Simulation summary

1. BiAsO4 (I4_1/amd): a fit to the RPA's screening (on r2SCAN's bands) inverse range of the screening 1.32 Å⁻¹
2. CaMgCu2Al2 (Cmmm), (110) surface: DFT-PBEsol surface energy 1.08 J/m2
3. Ge2TeI2 (R-3m): HSE06+D3 volume 30.4 Å³/atom
4. HfZrPd (P4/nmm): DFT-PBEsol formation energy -0.45 eV/atom
5. ScNi4Si (P63/mmc), (11-22) surface, no spin: DFT-r2SCAN work function 4.51 eV
6. ThNbN3 (Pnma): DFT-HSE06 calculated least direct gap 1.17 eV, calculated band gap with spin-orbit coupling 1.11 eV, density 9.41 g/cm³, energy above competing phases 13 meV/atom
7. LiBaP (P63/mmc): DFT-HSE06 calculated least direct gap 1.69 eV, calculated band gap with spin-orbit coupling 1.65 eV
8. CaLa3Sb4S12 (P1): DFT-r2SCAN formation energy -1.28 eV/atom
9. Pb2AcBr2F5 (P4/nmm): r2SCAN+rVV10 formation energy -2.94 eV/atom
10. Mn4Pd9In3 (I4/mmm): DFT-r2SCAN density 9.94 g/cm³, cohesive energy 4.09 eV/atom, states at Fermi level 0.352 per eV per atom
11. La5RhTe4 (C2/m): r2SCAN+rVV10 density 6.65 g/cm³, energy above competing phases 27 meV/atom, cohesive energy 5.30 eV/atom, states at Fermi level 0.66 per eV per atom
12. TiNi4As2 (P4_2/mnm): DFT-r2SCAN density 8.10 g/cm³, energy above competing phases 42 meV/atom, cohesive energy 4.58 eV/atom, states at Fermi level 0.70 per eV per atom